Simulation summary

compound  symmetry  method  bulk modulus K [GPa]  experiment
tetragonal CrHfN2  No. 123  SevenNet-l3i5 (machine-learned potential)  240  -
tetragonal ordered In0.8Al0.2As  No. 82  SevenNet-0 (machine-learned potential)  46  -
Pd4In5Ga3  P-43m  MACE-MPA-0 (machine-learned potential)  71  -
TiIrCoAl  P4mm  SevenNet-0 (machine-learned potential)  213  -
tetragonal Ga2Te5  No. 87  PET-OMat-S+D3(BJ) (machine-learned potential)  24  -
trigonal In5GaP6  No. 156  PET-OMat-S (machine-learned potential)  60  -
Cs2SnI6 double perovskite  -  DFT-LDA  20  -
alpha-quartz SiO2  No. 154  MACE-MPA-0 (machine-learned potential)  35  bulk modulus = 37 GPa (quartz, adiabatic)